Computed values

[r2SCAN+rVV10] Cs₂ZnI₄ in #62: energy spacing of the two uppermost valence bands = 0.00 eV
[r2SCAN+rVV10] NaBeScTe3 in Cmcm: energy spacing of the two uppermost valence bands = 0.02 eV
[r2SCAN+rVV10] Ba₂BrCl₃ in #115: energy spacing of the two uppermost valence bands = 0.00 eV
[DFT (r2SCAN)] RaSi₄O₉ in #188: energy spacing of the two uppermost valence bands = 0.09 eV
[DFT (r2SCAN)] Ba₄Sr₂Y₃Sb₃O₁₈ in #1: energy spacing of the two uppermost valence bands = 0.00 eV
[DFT (r2SCAN)] Ra2MgB6O12 in R-3: energy spacing of the two uppermost valence bands = 0.07 eV
[DFT (r2SCAN)] Na2LiInF6 in P21/c: energy spacing of the two uppermost valence bands = 0.00 eV
[DFT (r2SCAN)] MoSeBr in #216: energy spacing of the two uppermost valence bands = 0.00 eV
[r2SCAN+rVV10] Cs2NaAsCl6 in Fm-3m: energy spacing of the two uppermost valence bands = 0.70 eV
[DFT (r2SCAN)] KLiMoO₄·H₂O in #61: energy spacing of the two uppermost valence bands = 0.00 eV
[DFT (r2SCAN)] KCd₂IO₆ in #146: energy spacing of the two uppermost valence bands = 0.00 eV
[r2SCAN+rVV10] C₂₂H₃₀MgO₁₀ in #2: energy spacing of the two uppermost valence bands = 0.00 eV
[r2SCAN+rVV10] Rb₃CdBr₅ in #140: energy spacing of the two uppermost valence bands = 0.04 eV
[DFT (r2SCAN)] ScP3O9 in Cc: energy spacing of the two uppermost valence bands = 0.00 eV
[r2SCAN+rVV10] TlSrSmBr₆ in #163: energy spacing of the two uppermost valence bands = 0.37 eV
[DFT (r2SCAN)] Na₂PtO₂ in #71: energy spacing of the two uppermost valence bands = 1.03 eV
[DFT (r2SCAN)] Ba3In2O4S2 in I4/mmm: energy spacing of the two uppermost valence bands = 0.00 eV
[r2SCAN+rVV10] (H₃O)ClO₄ in #14: energy spacing of the two uppermost valence bands = 0.00 eV
[r2SCAN+rVV10] C₆S₄I₄ in #2: energy spacing of the two uppermost valence bands = 0.43 eV
[r2SCAN+rVV10] MgCdSn₂P₄ in #82: energy spacing of the two uppermost valence bands = 0.00 eV
[DFT (r2SCAN)] Os₂Ge₃ in #60: energy spacing of the two uppermost valence bands = 0.03 eV
[r2SCAN+rVV10] Cs₂Ni₃Te₄ in #69: energy spacing of the two uppermost valence bands = 0.43 eV
[r2SCAN+rVV10] K2MgTe2 in Ibam: energy spacing of the two uppermost valence bands = 0.12 eV
[r2SCAN+rVV10] C₁₄H₇ClN₄O₅ in #2: energy spacing of the two uppermost valence bands = 0.06 eV